* Hf₃N₄Zr (P4/mmm): PET-OMAD-S (machine-learned potential) (remark: without LO-TO splitting) maximum zone-center phonon frequency (no LO-TO splitting) 533 cm-1
* AgCuAl2 (P4/mmm): DFT (PBE) (remark: without LO-TO splitting) maximum zone-center phonon frequency (no LO-TO splitting) 291 cm-1
* Al₃As₄Ga (R3m): DFT (PBEsol) (remark: without LO-TO splitting) maximum zone-center phonon frequency (no LO-TO splitting) 376 cm-1
* B2 YZn, under uniaxial strain of -1.5% in the [001] direction: DFT (PBEsol) (remark: without LO-TO splitting) maximum zone-center phonon frequency (no LO-TO splitting) 149 cm-1
* CN₂Ti₂V (I4/mmm): PET-MAD-S 1.6 (machine-learned potential) (remark: without LO-TO splitting) maximum zone-center phonon frequency (no LO-TO splitting) 685 cm-1
* Zn2SSe (P3m1), +0.8% biaxial strain in the (0001) plane: DFT (PBEsol) (remark: without LO-TO splitting) maximum zone-center phonon frequency (no LO-TO splitting) 301 cm-1
* hcp Ag (P63/mmc): PET-OMAD-S (machine-learned potential) (remark: without LO-TO splitting) maximum zone-center phonon frequency (no LO-TO splitting) 171 cm-1
* CaCl₃Ni (Pm3̄m): MACE-MPA-0 (machine-learned potential) (remark: without LO-TO splitting) maximum zone-center phonon frequency (no LO-TO splitting) 281 cm-1
* BaGaGeH (P3m1): PET-OMAD-S (machine-learned potential) (remark: without LO-TO splitting) maximum zone-center phonon frequency (no LO-TO splitting) 1135 cm-1
* ScNi2Ga (Fm-3m): DFT (PBEsol) (remark: without LO-TO splitting) maximum zone-center phonon frequency (no LO-TO splitting) 278 cm-1
* CdMgS₂ (R3m): PET-OMAD-S (machine-learned potential) (remark: without LO-TO splitting) maximum zone-center phonon frequency (no LO-TO splitting) 331 cm-1
* B2 AgMg (Pm3̄m), +4.5% biaxial strain parallel to (001), zero out-of-plane strain: DFT (PBEsol) (remark: without LO-TO splitting) maximum zone-center phonon frequency (no LO-TO splitting) 174 cm-1